Q: What does DFT (r2SCAN) give for orthorhombic Ge1 Ru1 U1 [Pnma] (no spin)?
A: The density ρ is 12.17 g/cm^3, the crystal binding energy relative to isolated atoms is 5.64 eV per atom and the electronic density of states at the Fermi level N(EF) is 1.498 per eV per atom.

Task: estimate the r2SCAN+rVV10 result for Cs2NaInF6 [Fm-3m] (remark: without LO-TO splitting).
Answer: highest phonon wavenumber at q = 0 (without LO–TO splitting) 487 cm⁻¹

Task: estimate the r2SCAN+rVV10 result for tetragonal Ge1 S1 Th1 [I4/mmm] (wavelength: 633, thickness: 10).
Answer: CIELAB chroma C*ab 1, flat-surface solar absorptance 52 %, luminous transmittance in daylight (10 nm film) 40 %, hyperbolic bandwidth 0.81 eV and polarised reflectance contrast ΔR at 633 nm 3 points

Q: What does r2SCAN+rVV10, from the Fermi surface give for monoclinic Cs2 Pd3 Si3 [C2]?
A: The mean intraband plasma frequency is 1.17 eV.